Compound  Space group  Theory  Result
monoclinic Fe9Al15O32  C2  r2SCAN+U  B/G 2.42; v_l 8.56 km/s; transverse acoustic velocity 4.42 km/s; average speed of sound 4.95 km/s; Debye temperature 689 K; κ_min 2.1 W/m-K
monoclinic CrTi6S12  C2/m  DFT-r2SCAN  formation enthalpy -1.50 eV/atom